With r2SCAN, we obtain for Ga₂BAs₃O₁₂ [P6₃/m] a D_calc of 4.33 g cm⁻³ and an atomization energy per atom of 4.73 eV per atom.
With r2SCAN, we obtain for K₂S₂O₇ [C2/c] a D_calc of 2.58 g cm⁻³, a decomposition energy (negative if stable) of -61 meV atom⁻¹ and an atomization energy per atom of 4.31 eV per atom. In experiments on K2S2O7 (C2/c), the density is 2.512 g/cm³ (298 K).
With r2SCAN+rVV10, we obtain for Sn₈Co [P6̄2m] a D_calc of 7.53 g cm⁻³, a decomposition energy (negative if stable) of 128 meV atom⁻¹, an atomization energy per atom of 3.51 eV per atom and a DOS at the Fermi level of 0.53 per eV per atom.
With r2SCAN+rVV10, we obtain for BeZn₃Te₄ [P2₁/m] a D_calc of 5.48 g cm⁻³ and an atomization energy per atom of 2.81 eV per atom.
Calculations on Hf₂BN [R3̄m] with r2SCAN yield a D_calc of 12.79 g cm⁻³, a decomposition energy (negative if stable) of 38 meV atom⁻¹, an atomization energy per atom of 7.29 eV per atom and a DOS at the Fermi level of 0.24 per eV per atom.
With PBEsol, we obtain for KLiAu [P4/nmm] a D_calc of 5.10 g cm⁻³, a decomposition energy (negative if stable) of 114 meV atom⁻¹ and a DOS at the Fermi level of 0.47 per eV per atom.
With r2SCAN+U, we obtain for MnNiCuO₄ [P4₁22] a D_calc of 5.70 g cm⁻³ and a decomposition energy (negative if stable) of 43 meV atom⁻¹.
Calculations on MgCdNiO4 [Imma] with r2SCAN yield a D_calc of 5.57 g cm⁻³, a decomposition energy (negative if stable) of 62 meV atom⁻¹ and an atomization energy per atom of 4.25 eV per atom.
With r2SCAN, we obtain for CoWSi [Pnma] a D_calc of 12.13 g cm⁻³, a decomposition energy (negative if stable) of 85 meV atom⁻¹, an atomization energy per atom of 6.09 eV per atom and a DOS at the Fermi level of 0.47 per eV per atom.
With r2SCAN+rVV10, we obtain for Au₂BeO₄ [I4₁/a] a D_calc of 9.62 g cm⁻³, a decomposition energy (negative if stable) of 98 meV atom⁻¹ and an atomization energy per atom of 4.17 eV per atom.
Calculations on Pa₃Ge [P4₂/n] with r2SCAN yield a D_calc of 13.29 g cm⁻³, a decomposition energy (negative if stable) of 127 meV atom⁻¹, an atomization energy per atom of 5.97 eV per atom and a DOS at the Fermi level of 1.86 per eV per atom.
Calculations on Ga₃CuNi [P3m1] with r2SCAN yield a D_calc of 7.79 g cm⁻³, a decomposition energy (negative if stable) of 3 meV atom⁻¹, an atomization energy per atom of 3.67 eV per atom and a DOS at the Fermi level of 0.19 per eV per atom.
With r2SCAN+rVV10, we obtain for YLi₃Sb₂ [P3̄m1] a D_calc of 4.64 g cm⁻³, a decomposition energy (negative if stable) of -19 meV atom⁻¹, an atomization energy per atom of 3.44 eV per atom and a DOS at the Fermi level of 0.01 per eV per atom.
Calculations on Ta [P2/m] with r2SCAN yield a D_calc of 16.57 g cm⁻³, a decomposition energy (negative if stable) of 48 meV atom⁻¹, an atomization energy per atom of 7.92 eV per atom and a DOS at the Fermi level of 1.24 per eV per atom. Experiment gives Ta (Im-3m) a density of 16.67 g/cm³ (293 K, X-ray) and a cohesive energy of 186.8 kcal/mol (298 K).
Calculations on RuSr₃O₆ [P2₁/c] with r2SCAN yield a D_calc of 5.25 g cm⁻³, a decomposition energy (negative if stable) of 25 meV atom⁻¹, an atomization energy per atom of 5.20 eV per atom and a DOS at the Fermi level of 0.36 per eV per atom.
With r2SCAN, we obtain for Pt₂₃Ti₃Mg₂ [Pmmm] a D_calc of 18.33 g cm⁻³, a decomposition energy (negative if stable) of 18 meV atom⁻¹, an atomization energy per atom of 5.91 eV per atom and a DOS at the Fermi level of 0.76 per eV per atom.